{"compound": "amorphous oxide of In and Ga in the atomic ratio 3:1", "system": "In atom (with a share of the trapped electrons; neighbours O at 2.18, 2.24, 2.29 and 2.33 Å; nearest metal In at 3.00 Å; 2.67 Å from the defect) at an O vacancy holding one H (charge -1; as H on metal; the missing O was bonded to 3 In and 1 Ga; nearest metals In at 2.1 Å, In at 2.2 Å, Ga at 2.5 Å, In at 2.7 Å and In at 3.6 Å)", "method": "r2SCAN ΔSCF", "remark": "not checked against measurements; a learned potential made the glass; it may ionize in a larger cell; metals trap two of the electrons, and in HSE06 such forms are almost never as stable as charge +1; without the cell's charged background, about 0.2 eV higher per unit of positive charge", "In 3d XPS binding energy shift vs. the mean over In atoms in the defect-free film [eV]": -0.64}
{"compound": "bilayer of a-SiO₂ on top of a-InGaZnO₄", "system": "In atom (bonded to 4 O at 2.12 to 2.18 Å and 1 N at 2.14 Å; bonded to the added N; 0.9 Å into the amorphous InGaZnO4 from the interface) at an O vacancy with added NH (charge 0; 1.6 Å into the amorphous InGaZnO4 from the interface) in a stack", "method": "HSE06 ΔSCF", "remark": "atoms' shifts narrowly missed their lab check; one small model of the interface", "defect-induced shift in the In 3d binding energy of the same atom [eV]": -0.17}
{"compound": "amorphous In-Ga-Zn oxide (In:Ga:Zn = 3:2:1)", "system": "In atom (with a share of the trapped electrons; neighbours O at 2.11, 2.17, 2.20 and 2.31 Å; nearest metal Ga at 2.64 Å; 1.86 Å from the defect) at an O vacancy with one H 2.9 Å away (charge -1; as H on metal; the missing O was bonded to 1 In, 1 Ga and 2 Zn; the metals nearest to the vacant site are Ga at 1.7 Å, In at 1.9 Å, Zn at 2.2 Å, Zn at 2.3 Å and In at 3.6 Å)", "method": "LAK ΔSCF on r2SCAN geometries", "remark": "not checked against measurements; a learned potential made the glass; it may ionize in a larger cell; metals trap two of the electrons, and in HSE06 such forms are almost never as stable as charge +1; without the cell's charged background, about 0.2 eV higher per unit of positive charge", "In 3d XPS binding energy shift vs. the mean over In atoms in the defect-free film [eV]": -0.02}
{"compound": "amorphous oxide of In and Zn in the atomic ratio 5:1", "system": "In atom (neighbours O at 2.10, 2.17, 2.20 and 2.23 Å; H at 1.75 Å; nearest metal In at 3.02 Å; 1.75 Å from the defect) at an O vacancy holding one H (charge -1; as H on metal; the missing O was bonded to 4 In; nearest metals In at 1.9 Å, In at 2.0 Å, In at 2.3 Å, In at 2.9 Å and Zn at 3.7 Å)", "method": "r2SCAN ΔSCF", "remark": "not checked against measurements; a learned potential made the glass; it may ionize in a larger cell; metals trap two of the electrons, and in HSE06 such forms are almost never as stable as charge +1; without the cell's charged background, about 0.2 eV higher per unit of positive charge", "In 3d XPS binding energy shift vs. the mean over In atoms in the defect-free film [eV]": -0.33}
{"compound": "amorphous oxide of In and Zn in the atomic ratio 2:1", "system": "In atom (with a share of the trapped electrons; neighbours O at 2.18, 2.21, 2.24 and 2.31 Å; nearest metal In at 2.81 Å; 2.14 Å from the defect) at an O vacancy holding one H (charge -1; as H on metal; the missing O was bonded to 3 In and 1 Zn; nearest metals In at 1.9 Å, In at 2.1 Å, In at 2.6 Å, Zn at 2.7 Å and In at 2.9 Å)", "method": "r2SCAN ΔSCF", "remark": "not checked against measurements; a learned potential made the glass; it may ionize in a larger cell; metals trap two of the electrons, and in HSE06 such forms are almost never as stable as charge +1; without the cell's charged background, about 0.2 eV higher per unit of positive charge", "In 3d XPS binding energy shift vs. the mean over In atoms in the defect-free film [eV]": -0.28}
{"compound": "a-InGaZnO₄ cooled at a rate of 3 × 10¹² K/s", "system": "In atom (neighbours O at 2.02, 2.02, 2.07 and 2.16 Å; nearest metal Ga at 2.99 Å; 2.36 Å from the defect) at an O vacancy (charge +2; the missing O was bonded to 2 In, 1 Ga and 1 Zn; nearest metals Zn at 2.3 Å, Ga at 2.3 Å, In at 2.4 Å, In at 2.4 Å and Zn at 3.7 Å)", "method": "HSE06 ΔSCF on r2SCAN geometries", "remark": "not checked against measurements; a learned potential made the glass; without the cell's charged background, about 0.2 eV higher per unit of positive charge", "In 3d XPS binding energy shift vs. the mean over In atoms in the defect-free film [eV]": 0.31}